Calculated properties

| compound | space group | case | theory | remark | result |
|---|---|---|---|---|---|
| clean (110) surface of tungsten | - | C atom (bonded to H and 2 C, and to W of the surface; C-C 1.49 to 1.50 Å, C-surface W 2.36 Å) of intact adsorbed RuCp2, surface concentration Γ = 0.88 nm⁻² | r²SCAN+rVV10 | partly dissociated, with a bond stretched by over 18% | r(C-H) 1.09 angstrom; vertical position with respect to the top non-H surface atom prior to adsorption 2.0 angstrom |
| GeS2 (amorphous) | - | one CH4 molecule, at rest in the lowest-energy site of one cell, centered 3.77 Å from the nearest atom of the pristine glass, shortest contact H–S 3.24 Å | r²SCAN+rVV10 | a learned potential made the glass | molecular Bader charge 0.00 e; largest bond distance within the molecule 1.093 angstrom; largest single-atom displacement of the glass network 0.04 angstrom; glass strain energy 0.00 eV |
| WC | P-6m2 | K on W's site | PBEsol on r²SCAN geometries | not checked against measurements; may not be converged with the cell's size | solution energy of K relative to bulk K and bulk W 11.03 eV |
| a-InGaO (In:Ga = 2:1) | - | O atom (bonded to 3 In and 1 Ga; 3.26 Å from the defect) at an O vacancy (charge +2; the missing O was bonded to 2 In and 1 Ga; nearest metals Ga at 2.0 Å, In at 2.0 Å, In at 2.5 Å, In at 3.4 Å and In at 3.4 Å) | DFT-r2SCAN | such values missed their lab check; a learned potential made the glass | ¹⁷O quadrupole coupling constant (C_Q) 4.40 MHz; EFG tensor asymmetry 0.61 |
| TiSi2 | Cmcm | Ir migration by the vacancy mechanism, on Ti's site, paired with a vacancy of Ti, axes a < c < b | DFT-r2SCAN | not checked against measurements; activation energies built on it missed their lab check | activation energy for migration in the [100] direction 4.08 eV; upper bound on Em for in-plane migration in (010) 4.62 eV; upper limit on the migration energy for diffusion in all three dimensions 6.14 eV; highest saddle-point energy for solute jumps, relative to the most stable solute–vacancy pair 4.08 eV |
| HCOOH on GaN(0001) with the top Ga atoms 75% NH2- and 25% NH3-covered | - | coverage 0.95 per nm², reacted: split into CHO2 (unbound) and H (on N), 1 O-H bond opened | HSE06-D3//r²SCAN+rVV10 | not checked against measurements; the slab has an unscreened polarization field; other products may be lower | reaction energy for chemisorption from the gas, with reaction at the surface (negative = exothermic) -0.86 eV |
| alpha-Al2O3 | R-3c | C on O's site next to Zn on Al's site, charge +2, spin 1/2, about C1 symmetry, nucleus: O with 4 Al at 1.84 to 1.97 Å, 2.62 Å from the atom with the most spin | r²SCAN on HSE06 geometries | in a test radical the isotropic part was over 25% off the all-electron value | isotropic hyperfine parameter a for ¹⁷O -12.1 MHz; ¹⁷O anisotropic HFCC A_aniso (A∥ = A_iso + 2A_aniso) -5.10 MHz |
| β-CSi | - | Fe at the Si position, 3C polytype, charge 0, spin 2, about C3v symmetry, nucleus: Si with 4 C at 1.86 to 1.89 Å, 3.09 Å from the atom with the most spin, mean of 6 alike | DD-PBE0 on HSE06 geometries | may be spin-contaminated | integrated spin magnetization in the atom's Voronoi volume 0.024 electrons |